{"formula": "NH₂/NH-terminated amorphous Si₃N₄ (4.3 NH₂/nm², 4.3 NH/nm²)", "case": "reaction [C6H4N3]* + HfCp(NMe2)3 → NMe2* + [C6H4N3]Hf(C5H5)(NMe2)2 (HfCp(NMe2)3 = (cyclopentadienyl)tris(dimethylamido)hafnium) at a full inhibitor layer of benzotriazole (bound by benzotriazole + NH2* → C6H4N3* + NH3; 3.4 per nm²), supercell area of 1.16 nm²", "xc": "rev-vdW-DF2//r2SCAN+rVV10", "remark": "not checked against measurements; from a constrained structure, not a true saddle; its edge-sharing tetrahedra may be unusually reactive; one patch of a glass that a learned potential made; the slab has a lower form", "transition-state energy (relative to the separated reactants) [eV]": 4.46, "activation barrier (from the adsorbed state) [eV]": 5.14}
{"formula": "Ta6 cluster adsorbed on clean alpha-Al₂O₃(0001)", "case": "lowest-energy structure lying parallel to the surface", "xc": "r2SCAN+rVV10", "remark": "the flat form isn't level", "shortest Ta-Ta distance within the cluster [Å]": 2.65, "shortest distance to a surface O atom [Å]": 2.16, "net Bader charge on the cluster [e]": 0.98, "net Hirshfeld spin moment on the cluster [μB]": 3.0, "adhesion energy against the free cluster frozen in this shape (positive if bound) [eV]": 13.88}
{"formula": "ZnInGaO₄", "sg": "R3m", "case": "Mg substitutional on In", "xc": "DD-RSH-CAM", "remark": "a charge may not be stable; this method missed its lab check on levels", "zero phonon line (electron capture at charge 0) [eV]": 2.79, "relaxation energy (electron capture at charge 0) [eV]": 1.48, "mean phonon energy (electron capture at charge 0) [meV]": 41, "lower bound on the Huang Rhys factor (electron capture at charge 0)": 35.8, "classical barrier to nonradiative capture (electron capture at charge 0) [eV]": 0.29, "emission peak if radiative (electron capture at charge 0) [eV]": 1.31}
{"formula": "α-quartz SiO₂", "case": "N substitutional on O, M_tot = 1 μ_B at q = 0, M_tot = 0 μ_B at q = -1", "xc": "HISS", "remark": "such values missed their lab check", "emission width at 0 K (electron capture at charge 0) [eV]": 0.74, "emission width at 0 K (hole capture at charge -1) [eV]": 0.74}
{"formula": "beta-Ga₂O₃", "sg": "C2/m", "case": "pair made of a Sn substitutional on Ga and a N substitutional on O, charge 0, on the O site with 4 Ga at 1.87 to 2.07 Å and the Ga site with 6 O at 1.94 to 2.07 Å, atom: Ga with 5 O at 1.93 to 2.24 Å and 1 N at 1.96 Å, 2.0 Å from the defect", "xc": "r2SCAN ΔSCF", "remark": "such values missed their lab check, which had only other elements", "core-level Ga 2p binding-energy shift (relative to the same site in the perfect crystal) [eV]": -0.29, "core-level Ga 2p binding-energy shift (relative to the mean over Ga's sites in the perfect crystal) [eV]": -0.33, "initial-state part of the Ga 2p shift (relative to the same site in the perfect crystal) [eV]": -0.17, "final-state (screening) part of the Ga 2p shift (relative to the same site in the perfect crystal) [eV]": -0.12}
{"formula": "intermediate in the aqueous cleavage of the Si-Si bond of SiH(SiH3)(OH)-SiH3 (a cluster model of silicon) by acid hydrolysis with H3O⁺", "case": "3 further explicit waters, etchant at 1 mol/L, associative path; at this point: adduct", "xc": "ωB97M-V/SMD//B3LYP-D4", "remark": "a structure keeps a stray imaginary mode", "Si-Si Wiberg bond order (bond to the leaving group)": 0.98, "intrinsic atomic orbital charge on the central Si [e]": 0.60, "intrinsic atomic orbital charge on the leaving Si [e]": 0.40}
{"formula": "clean TiC(100)", "case": "reaction SiMe3(NMe2) → C5H14NSi* + H* (by C-H scission; SiMe3(NMe2) = (dimethylamino)trimethylsilane), supercell area of 1.21 nm²", "xc": "optB88-vdW//r2SCAN+rVV10", "remark": "not checked against measurements", "reaction energy (from the separated reactants to the adsorbed products) [eV]": -0.14}
{"formula": "clean Mo(110)", "case": "C atom (bonded to 3 H and Si; one of 3 alike) of intact adsorbed SiMe3(OEt), at a coverage of 0.89/nm²", "xc": "RPBE ΔSCF on r2SCAN+rVV10 geometries", "remark": "its lab check passed, but had no case like this; the hole is probably overscreened in this small cell; a charge-transfer final state, so the main line may lie higher", "core-level C 1s binding energy (from the Fermi level, calibrated to one measured line) [eV]": 285.36}
{"formula": "polar Pca2_1 Hf₀.₅Zr₀.₅O₂(001) slab between the O faces of two IrO₂(100) electrodes shorted together", "case": "8 cation planes thick, ordered alloy, rutile IrO2 strained to fit the film, abrupt single-domain model, polarization counted from cubic fluorite, polarized from bottom to top, with one O moved from the film's outermost layer into the electrode at the bottom interface, one per 79 Å², neutral cell", "xc": "PBEsol with a finer k-mesh on r2SCAN+rVV10 geometries", "remark": "not checked against measurements; the defect is spread over several sites; an unfinished lab check has two electrodes in the wrong order; the film became distorted at an interface", "energy to move that O into the electrode [eV]": 5.36}
{"formula": "tetragonal (P42/nmc) ZrO2 with Ca on 3.12% of the cation sites and compensating vacancies on 1.56% of the O sites", "case": "stress-free, one quasi-random Zr31CaO63 cell", "xc": "r2SCAN+rVV10", "effective coordination number of Ca": 6.7, "mean bond length of Ca [Å]": 2.318, "effective coordination number of Zr": 6.7, "mean bond length of Zr [Å]": 2.155, "effective coordination number of O": 3.4, "mean bond length of O [Å]": 2.158}
{"formula": "Mg and Hf co-doped wurtzite Al₀.₆₇Sc₀.₃₃N (4.17% and 4.17% of cation sites, respectively)", "case": "stress-free, Al₂₈Sc₁₆Hf₂Mg₂N₄₈ SQS supercell, one configuration", "xc": "LDA", "remark": "the same calculation in r2SCAN+rVV10 missed its lab check", "optical permittivity perpendicular to c": 5.50, "optical permittivity along c": 5.86}
{"formula": "a-Si₄O₅N₂", "case": "one HF molecule, most stable location in one simulation box, center-to-nearest-atom distance in undisturbed glass: 2.69 Å, shortest contact: H···N 1.73 Å", "xc": "rev-vdW-DF2 on r2SCAN+rVV10 geometries", "remark": "not checked against measurements; a learned potential made the glass; for the intact gas, which may also react with the glass", "solution energy (from the free gas, negative if bound) [eV]": -0.51}
{"formula": "HfZrO₄", "sg": "Pc", "case": "Si substitutional on Hf, polar orthorhombic phase, Hf and Zr in alternate (001) planes, charge 0, C1 symmetry, local vibrational mode: the 3rd highest of 3, mostly of atoms other than the defect's Si", "xc": "r2SCAN", "remark": "its lab check passed, but had no case like this; the structure may be metastable in r2SCAN", "isotope shift of the harmonic wavenumber (³⁰Si in place of ²⁸Si at the defect's Si) [cm-1]": -0.7}
{"formula": "wurtzite GaN with Be on 16.7% of the cation sites and Sn on 16.7% of the cation sites", "case": "stress-free, one quasi-random Ga32Be8Sn8N48 cell", "xc": "r2SCAN+rVV10", "remark": "not checked against measurements", "static permittivity perpendicular to c (at fixed strain)": 10.68, "static permittivity along c (at fixed strain)": 11.92}
{"formula": "reaction Cu(hfac)2* → Cu(CF3C(O)CC(CF3)O)(hfac)* + H* on Al-terminated θ-CuAl2(001) precovered with 2.7 CH3 per nm²", "case": "1.83 nm² cell, hfac: hexafluoroacetylacetonate", "xc": "rev-vdW-DF2", "remark": "this method missed its lab check on clean surfaces' barriers; the surface itself rearranges; it may split as it lands; the barrier may be too high, as the path starts above the reactants' lowest state", "activation barrier from the adsorbed reactant [eV]": 2.61}
{"formula": "diamond(100)-(2×1), with one H on each dimer atom", "case": "band of the bend of CH bonded to three C (the lower in wavenumber of 2 such; 8 modes per cell), simulation cell of 1.0 nm²", "xc": "PBEsol", "remark": "not checked against measurements; less sure, as it couples to atoms that were held", "infrared intensity (per cell, field normal to the surface) [km/mol]": 8.9}